Simulation summary

The (111) surface of L12 TiAl3 in Pm-3m (4.6 Å film) was studied in PBEsol, where its surface energy per unit area equals 1.4 J/m2.
Neutral Sc_{Co} in Co1 Ru1 Sc4 in I422 (24-atom cell) was studied in r2SCAN, where its average nearest-neighbor outward relaxation at the defect site equals 0.155 Å and its largest displacement of a host atom equals 0.222 Å.
The (100) surface of Ta6Ru5Rh in C2/m (6.2 Å film) was studied in PET-OMat-S (machine-learned potential), where its surface energy per unit area equals 2.8 J/m2.
Within PBEsol, the Mg2 Rh1 Sr1(11-20) surface in R3m (6.9 Å film) is found to have a workfunction of 3.0 eV.
Within MACE-MPA-0 (machine-learned potential), B1 Ga2 Ti2 Y2 in C2/m is found to have a V/N of 20 Å3/atom.
Within PBEsol, the (11-20) surface of GeHfO3 in R3m (5.8 Å film) is found to have a surface energy per unit area of 0.7 J/m2.
ordered Mg0.5Cd0.5Pt2Ga in Cmmm was studied in rev-vdW-DF2 (remark: doubtful: the cell and its end members may not have kept one structure), where its mixing energy relative to MgPt2Ga and CdPt2Ga in the I4/mmm structure equals 4.947 meV atom⁻¹.
Neutral Pd_{i} in As2 Ga1 Pd7 in I4/mmm (30-atom cell, from the pure elements) was studied in r2SCAN (remark: doubtful: a reported test of magnetic order or of stability may not show what is said of it), where its formation energy equals 0.3 eV.
Within r2SCAN, F2 Fr2 H2 Ni1 in Fmmm is found to have a mixing energy relative to Fr2NiH4 and Fr2NiF4 in the I4/mmm structure of 23.97 meV atom⁻¹.
Within EV93, neutral V_{Ru} in Al2 Cu1 Pt2 Ru1 in P-4m2 (24-atom cell) is found to have an average DOS within approximately ±0.4 eV of the Fermi level of 0.711 states/eV per atom.
the Al1 In1 Sc1(11-20) surface in P-6m2 (9.3 Å film) was studied in N12, where its surface energy per unit area equals 1.1 J/m2.
Within PBEsol, Ni substituting for Cr in CrMnRh4Al2 in P4/mmm (1 in 4) is found to have a substitutional energy of 0.0 eV.
Neutral V_{Nb} (site 3 of 5) in ordered NbAs0.375P0.625 in Cmm2 (32-atom cell, from the pure elements) was studied in r²SCAN+SOC (remark: doubtful: it includes the strain energy of another functional's geometry), where its formation energy equals 4.7 eV.
the ordered MoGe0.5Si1.5(110) surface in P4mm (4.6 Å film) was studied in rev-vdW-DF2 (remark: doubtful: it includes the strain energy of another functional's geometry), where its surface energy per unit area equals 2.3 J/m2.
Within HISS, Cu1 Fe4 Rh5 in P4/mmm is found to have an average DOS within approximately ±0.2 eV of the Fermi level of 0.128 states/eV per atom, a near-EF spin polarization of 15.09 % and a largest local spin magnetic moment μ_spin of 3.752 μ_B.
Ba2LaRuO6 in R-3 was studied in r2SCAN (remark: not the ground state), where its a-axis lattice constant equals 6.087 Å and its length of lattice vector c equals 14.67 Å.
the Ag2 Sb1 Se1 Te2(110) surface in Cmc21 (12.4 Å film) was studied in r2SCAN, where its average DOS within approximately ±0.2 eV of the Fermi level equals 0.449 states/eV per atom.
Bi1 Gd1 O4 in P21/c was studied in r2SCAN, where its calculated band gap equals 1.2 eV.
Within HSE06, the Ag4 Sb1 Sn1(101) surface in P4/mmm (13.6 Å film) is found to have a workfunction of 4.3 eV.
Within PBEsol, Ag6 Bi1 Mg1 in P-6m2 is found to have an average DOS within approximately ±0.4 eV of the Fermi level of 0.315 states/eV per atom.
Within r²SCAN+rVV10, the Ag6 Au2 Mn1(100) surface in C2/m (11.7 Å film) is found to have a surface energy per unit area of 1.4 J/m2.
Within HISS, a two-dimensional structure of Sn1 Te2 Zn1 in P63mc (1 layer) (remark: doubtful) is found to have an IP of 6.5 eV.
Within PBEsol, neutral Y_{In} in Ag1 In1 Sc1 Y1 in F-43m (32-atom cell) is found to have an average DOS within approximately ±0.4 eV of the Fermi level of 1.043 states/eV per atom.
Within HSE06, Ag1 Be1 Na1 Se4 Si1 in I-4 is found to have a V/N of 23 Å3/atom.
Within PBEsol, neutral V_{Cu} in Al9 Cu2 Ir1 in P4/mmm (48-atom cell, from the pure elements) is found to have a formation energy of 0.8 eV.
A two-dimensional structure of ordered MgBr0.5I1.5 in Pm (1 layer) was studied in rVV10 (remark: doubtful), where its CBM effective mass equals 0.37 m0.
The (11-20) surface of CoAl3 in P-3m1 (8.4 Å film) was studied in r2SCAN, where its surface energy per unit area equals 1.5 J/m2.
the Nb1 O5 V1(100) surface in P4/nmm (10.2 Å film) was studied in r2SCAN, where its conduction band minimum below the vacuum level equals 5.6 eV.
Neutral Se_{i} in ordered ReSe0.5Te1.5 in P-1 (36-atom cell, from the pure elements) was studied in r2SCAN (remark: doubtful: it includes the strain energy of another functional's geometry), where its formation energy equals 2.0 eV.
Ag2 Al7 Ca1 La2 in R3m was studied in optB88-vdW, where its average DOS within approximately ±0.4 eV of the Fermi level equals 0.440 states/eV per atom.
the La1 Nb1 O4(010) surface in Cmc21 (14.6 Å film) was studied in HSE06, where its surface energy per unit area equals 0.7 J/m2.
Within r2SCAN, the (110) surface of ZrInSn2 in P4/mmm (10.9 Å film) is found to have an average nearest-neighbor distance ⟨dNN⟩ of 3.001 Å, a distance between the top and bottom atomic planes of the slab of 8.727 Å and a closest atom–atom distance of 2.853 Å.